Computed values

Cd3SSe3Sn (R3m, no. 160) (P = 0.5 GPa) was studied in r²SCAN, where its near-Fermi-level density of states (DOS, window half-width ≈ 0.2 eV) equals 0.100 states/eV per atom.